Relaxed structures from a DFT study of HCOO adsorbed on Rh(111) precovered with 1.9 (MeCp) per nm²

They can include metastable forms and reference structures, such as a clean host or a free molecule. Learned potentials proposed many of the starting structures, and made any amorphous part.

A slab (C19H22O2Rh100), relaxed in rev-vdW-DF2 with the first 50 atoms held:
143
Lattice="13.4753 0 0 -6.7377 11.67 0 0 0 25" pbc="T T F"
Rh 0 1.556 6
Rh 2.695 1.556 6
Rh 5.39 1.556 6
Rh 8.085 1.556 6
Rh 10.78 1.556 6
Rh -1.347 3.89 6
Rh 1.348 3.89 6
Rh 4.043 3.89 6
Rh 6.738 3.89 6
Rh 9.433 3.89 6
Rh -2.695 6.224 6
Rh 0 6.224 6
Rh 2.695 6.224 6
Rh 5.39 6.224 6
Rh 8.085 6.224 6
Rh -4.043 8.558 6
Rh -1.347 8.558 6
Rh 1.348 8.558 6
Rh 4.043 8.558 6
Rh 6.738 8.558 6
Rh -5.39 10.892 6
Rh -2.695 10.892 6
Rh 0 10.892 6
Rh 2.695 10.892 6
Rh 5.39 10.892 6
Rh 1.348 0.778 8.2
Rh 4.043 0.778 8.2
Rh 6.738 0.778 8.2
Rh 9.433 0.778 8.2
Rh 12.128 0.778 8.2
Rh 0 3.112 8.2
Rh 2.695 3.112 8.2
Rh 5.39 3.112 8.2
Rh 8.085 3.112 8.2
Rh 10.78 3.112 8.2
Rh -1.347 5.446 8.2
Rh 1.348 5.446 8.2
Rh 4.043 5.446 8.2
Rh 6.738 5.446 8.2
Rh 9.433 5.446 8.2
Rh -2.695 7.78 8.2
Rh 0 7.78 8.2
Rh 2.695 7.78 8.2
Rh 5.39 7.78 8.2
Rh 8.085 7.78 8.2
Rh -4.043 10.114 8.2
Rh -1.347 10.114 8.2
Rh 1.348 10.114 8.2
Rh 4.043 10.114 8.2
Rh 6.738 10.114 8.2
Rh -2.688 4.674 10.348
Rh 2.708 0.003 10.376
Rh 1.339 2.341 10.383
Rh 4.04 2.34 10.357
Rh 6.739 2.343 10.383
Rh 9.441 2.326 10.354
Rh 12.127 2.326 10.357
Rh 0.02 4.659 10.375
Rh 2.694 4.669 10.369
Rh 5.39 4.659 10.377
Rh 8.085 4.669 10.376
Rh -1.34 7.014 10.378
Rh 1.363 6.997 10.373
Rh 4.032 7.003 10.376
Rh 6.741 6.997 10.366
Rh 9.423 7.005 10.389
Rh -5.383 9.336 10.355
Rh -2.694 9.335 10.369
Rh -0.012 9.327 10.373
Rh 2.69 9.35 10.373
Rh 5.39 9.353 10.378
Rh -1.363 11.664 10.38
Rh 1.351 11.656 10.377
Rh 4.044 11.666 10.369
Rh 6.735 11.66 10.383
Rh 2.695 1.541 12.511
Rh 0.009 1.565 12.513
Rh 5.386 1.561 12.512
Rh 8.065 1.562 12.5
Rh -1.356 3.885 12.511
Rh 9.458 3.884 12.499
Rh -2.685 6.188 12.503
Rh -0.015 6.233 12.504
Rh 5.391 6.26 12.491
Rh 4.032 8.547 12.504
Rh 1.343 8.559 12.514
Rh 6.74 8.564 12.504
Rh -5.404 10.898 12.51
Rh 0.014 10.896 12.504
Rh 10.775 1.575 12.587
Rh 4.042 3.885 12.565
Rh 6.746 3.881 12.6
Rh 8.08 6.222 12.601
Rh -4.051 8.554 12.571
Rh 1.332 3.878 12.732
Rh 2.69 6.233 12.713
Rh -1.342 8.555 12.709
Rh -2.699 10.909 12.729
Rh 2.686 10.89 12.716
Rh 5.404 10.892 12.725
C 10.756 1.059 14.629
C 3.631 4.139 14.617
C -3.614 8.766 14.621
C 9.6 0.138 14.698
C 11.957 0.203 14.703
C 2.285 3.542 14.703
O 6.865 4.063 14.721
C 3.426 5.602 14.686
C 2.015 5.874 14.75
O 7.967 6.06 14.721
C -2.237 8.232 14.69
C -1.312 9.331 14.747
C -3.48 10.231 14.701
C 3.348 10.455 14.748
C 1.288 4.578 14.794
C 4.834 10.487 14.786
C -2.089 10.599 14.788
H 8.628 0.459 15.075
H 12.917 0.576 15.069
H 2.121 2.525 15.069
H 4.486 3.678 15.122
H 4.201 6.277 15.055
H -2.026 7.228 15.062
H -4.432 8.239 15.125
H -4.288 10.872 15.064
H 6.143 0.454 15.185
H 10.726 2.016 15.163
H -0.766 5.147 15.198
H 1.58 6.78 15.18
H 5.38 8.425 15.173
H -0.308 9.271 15.172
H 2.79 9.616 15.17
C 7.423 5.057 15.269
H 4.466 0.983 15.437
H -0.418 3.42 15.438
H 6.704 9.588 15.4
C 5.152 0.13 15.543
C 5.621 9.441 15.528
C -0.004 4.433 15.55
H 7.434 5.05 16.379
H 0.17 4.62 16.627
H 5.39 9.493 16.609
H -1.498 11.557 16.619

A slab (C19H22O2Rh100), relaxed in rev-vdW-DF2 with the first 50 atoms held:
143
Lattice="13.4753 0 0 -6.7377 11.67 0 0 0 25" pbc="T T F"
Rh 0 1.556 6
Rh 2.695 1.556 6
Rh 5.39 1.556 6
Rh 8.085 1.556 6
Rh 10.78 1.556 6
Rh -1.347 3.89 6
Rh 1.348 3.89 6
Rh 4.043 3.89 6
Rh 6.738 3.89 6
Rh 9.433 3.89 6
Rh -2.695 6.224 6
Rh 0 6.224 6
Rh 2.695 6.224 6
Rh 5.39 6.224 6
Rh 8.085 6.224 6
Rh -4.043 8.558 6
Rh -1.347 8.558 6
Rh 1.348 8.558 6
Rh 4.043 8.558 6
Rh 6.738 8.558 6
Rh -5.39 10.892 6
Rh -2.695 10.892 6
Rh 0 10.892 6
Rh 2.695 10.892 6
Rh 5.39 10.892 6
Rh 1.348 0.778 8.2
Rh 4.043 0.778 8.2
Rh 6.738 0.778 8.2
Rh 9.433 0.778 8.2
Rh 12.128 0.778 8.2
Rh 0 3.112 8.2
Rh 2.695 3.112 8.2
Rh 5.39 3.112 8.2
Rh 8.085 3.112 8.2
Rh 10.78 3.112 8.2
Rh -1.347 5.446 8.2
Rh 1.348 5.446 8.2
Rh 4.043 5.446 8.2
Rh 6.738 5.446 8.2
Rh 9.433 5.446 8.2
Rh -2.695 7.78 8.2
Rh 0 7.78 8.2
Rh 2.695 7.78 8.2
Rh 5.39 7.78 8.2
Rh 8.085 7.78 8.2
Rh -4.043 10.114 8.2
Rh -1.347 10.114 8.2
Rh 1.348 10.114 8.2
Rh 4.043 10.114 8.2
Rh 6.738 10.114 8.2
Rh -1.346 6.993 10.347
Rh 2.692 0.006 10.368
Rh 8.08 0.003 10.379
Rh 10.783 0.004 10.367
Rh 1.346 2.347 10.372
Rh 4.045 2.346 10.378
Rh 6.747 2.333 10.357
Rh 9.434 2.333 10.371
Rh 12.116 2.325 10.371
Rh 0.01 4.651 10.378
Rh 2.697 4.667 10.372
Rh 5.388 4.663 10.374
Rh 8.103 4.668 10.382
Rh 10.769 4.66 10.374
Rh -4.048 7.013 10.363
Rh 1.355 7.007 10.388
Rh 4.038 6.996 10.355
Rh 6.731 7.009 10.378
Rh -5.39 9.335 10.374
Rh -2.706 9.329 10.365
Rh 0.003 9.334 10.376
Rh 2.691 9.336 10.37
Rh 5.407 9.321 10.376
Rh -6.728 11.668 10.361
Rh -1.338 11.661 10.38
Rh 2.69 1.538 12.509
Rh 0.005 1.552 12.513
Rh 5.394 1.552 12.511
Rh -1.34 3.897 12.505
Rh 6.723 3.894 12.499
Rh -2.693 6.228 12.51
Rh -0.034 6.232 12.5
Rh 5.4 6.24 12.508
Rh 8.087 6.213 12.504
Rh -1.362 8.535 12.499
Rh 4.046 8.551 12.512
Rh -2.68 10.909 12.502
Rh 2.717 10.872 12.49
Rh 5.386 10.9 12.497
Rh 8.072 1.565 12.587
Rh 2.691 6.23 12.586
Rh 1.35 8.56 12.601
Rh -5.392 10.911 12.615
Rh -0.01 10.889 12.604
Rh 10.79 1.543 12.682
Rh 1.331 3.894 12.738
Rh 4.056 3.889 12.687
Rh 9.424 3.9 12.748
Rh -4.025 8.559 12.683
Rh 6.725 8.563 12.746
C 8.555 1.815 14.63
C 2.689 5.684 14.63
C -5.361 10.317 14.645
C 9.892 1.191 14.666
C 10.893 2.224 14.723
C 3.498 3.452 14.726
C 3.894 4.835 14.677
C -4.581 8.075 14.722
O 1.26 8.73 14.723
C -4.162 9.45 14.681
O 0.093 10.692 14.726
C 8.773 3.278 14.764
C 2.021 3.414 14.752
C 10.191 3.524 14.759
C 1.526 4.767 14.753
C 7.417 8.054 14.752
C 6.939 9.413 14.763
H 10.041 0.166 15.013
H 4.855 5.213 15.03
H -0.127 6.148 15.035
H -3.192 9.807 15.034
H 11.898 2.091 15.131
H 4.109 2.642 15.131
H 6.756 3.998 15.062
H -3.974 7.256 15.112
H 5.339 10.831 15.069
H 7.719 1.338 15.155
H 1.472 2.57 15.176
H 10.645 4.421 15.186
H 2.664 6.648 15.155
H 6.853 7.22 15.174
H -5.36 11.258 15.21
C 0.673 9.708 15.271
H -0.507 4.442 15.413
H 8.027 5.2 15.423
H 4.875 9.135 15.371
C 7.77 4.133 15.482
C 0.277 5.21 15.46
C 5.693 9.863 15.47
H 0.668 9.703 16.382
H 7.731 3.838 16.548
H 0.512 5.41 16.523
H 5.912 10.009 16.546

A slab (C19H22O2Rh100), relaxed in rev-vdW-DF2 with the first 50 atoms held:
143
Lattice="13.4753 0 0 -6.7377 11.67 0 0 0 25" pbc="T T F"
Rh 0 1.556 6
Rh 2.695 1.556 6
Rh 5.39 1.556 6
Rh 8.085 1.556 6
Rh 10.78 1.556 6
Rh -1.347 3.89 6
Rh 1.348 3.89 6
Rh 4.043 3.89 6
Rh 6.738 3.89 6
Rh 9.433 3.89 6
Rh -2.695 6.224 6
Rh 0 6.224 6
Rh 2.695 6.224 6
Rh 5.39 6.224 6
Rh 8.085 6.224 6
Rh -4.043 8.558 6
Rh -1.347 8.558 6
Rh 1.348 8.558 6
Rh 4.043 8.558 6
Rh 6.738 8.558 6
Rh -5.39 10.892 6
Rh -2.695 10.892 6
Rh 0 10.892 6
Rh 2.695 10.892 6
Rh 5.39 10.892 6
Rh 1.348 0.778 8.2
Rh 4.043 0.778 8.2
Rh 6.738 0.778 8.2
Rh 9.433 0.778 8.2
Rh 12.128 0.778 8.2
Rh 0 3.112 8.2
Rh 2.695 3.112 8.2
Rh 5.39 3.112 8.2
Rh 8.085 3.112 8.2
Rh 10.78 3.112 8.2
Rh -1.347 5.446 8.2
Rh 1.348 5.446 8.2
Rh 4.043 5.446 8.2
Rh 6.738 5.446 8.2
Rh 9.433 5.446 8.2
Rh -2.695 7.78 8.2
Rh 0 7.78 8.2
Rh 2.695 7.78 8.2
Rh 5.39 7.78 8.2
Rh 8.085 7.78 8.2
Rh -4.043 10.114 8.2
Rh -1.347 10.114 8.2
Rh 1.348 10.114 8.2
Rh 4.043 10.114 8.2
Rh 6.738 10.114 8.2
Rh -2.687 4.674 10.349
Rh 2.706 0.004 10.372
Rh 1.339 2.342 10.383
Rh 4.04 2.339 10.356
Rh 6.74 2.343 10.385
Rh 9.44 2.326 10.356
Rh 12.127 2.327 10.357
Rh 0.02 4.659 10.377
Rh 2.694 4.669 10.368
Rh 5.391 4.659 10.375
Rh 8.086 4.669 10.375
Rh -1.34 7.015 10.38
Rh 1.364 6.996 10.376
Rh 4.033 7.004 10.375
Rh 6.74 6.997 10.366
Rh 9.424 7.003 10.386
Rh -5.384 9.335 10.354
Rh -2.694 9.334 10.368
Rh -0.016 9.324 10.381
Rh 2.688 9.349 10.372
Rh 5.389 9.354 10.378
Rh -1.36 11.665 10.38
Rh 1.352 11.655 10.379
Rh 4.044 11.667 10.369
Rh 6.735 11.661 10.381
Rh 2.694 1.542 12.509
Rh 0.009 1.568 12.513
Rh 5.387 1.559 12.518
Rh 8.066 1.562 12.503
Rh -1.355 3.887 12.512
Rh 9.459 3.885 12.5
Rh -2.684 6.191 12.506
Rh -0.016 6.238 12.508
Rh 5.392 6.26 12.491
Rh 4.03 8.547 12.504
Rh 1.341 8.557 12.515
Rh 6.736 8.563 12.502
Rh -5.407 10.9 12.506
Rh 0.01 10.901 12.507
Rh 10.773 1.576 12.588
Rh 4.044 3.878 12.556
Rh 6.747 3.881 12.6
Rh 8.08 6.222 12.598
Rh -4.056 8.553 12.559
Rh 1.332 3.881 12.734
Rh 2.693 6.231 12.713
Rh -2.7 10.907 12.698
Rh 2.688 10.889 12.719
Rh 5.408 10.895 12.717
Rh -1.347 8.557 12.75
C 10.755 1.058 14.629
C 3.648 4.095 14.611
C -3.684 8.794 14.613
C 9.615 0.116 14.702
C 11.97 0.224 14.696
C 2.292 3.523 14.701
O 6.863 4.074 14.72
C 3.474 5.56 14.679
O 7.97 6.068 14.718
C -2.319 8.24 14.713
C -3.53 10.26 14.67
C 3.39 10.442 14.744
C -2.132 10.584 14.747
C 1.316 4.578 14.798
C 2.069 5.859 14.752
C -1.364 9.314 14.807
C 4.874 10.501 14.78
H 4.263 6.224 15.039
H -4.331 10.923 15.005
H 8.64 0.421 15.087
H 12.926 0.616 15.054
H 2.114 2.508 15.067
H 4.498 3.615 15.107
H -2.136 7.234 15.101
H -4.518 8.285 15.107
H 10.71 2.013 15.164
H -0.72 5.199 15.211
H 1.665 6.765 15.204
H 5.482 8.451 15.156
H 2.855 9.588 15.166
H -1.735 11.506 15.18
C 7.423 5.067 15.267
H 0.612 10.037 15.29
H -0.419 3.462 15.442
H 6.759 9.66 15.419
H 0.406 8.277 15.483
C 5.68 9.472 15.524
C 0.023 4.463 15.558
C -0.09 9.25 15.601
H 7.432 5.064 16.377
H 0.206 4.64 16.635
H 5.427 9.503 16.601
H -0.314 9.396 16.675
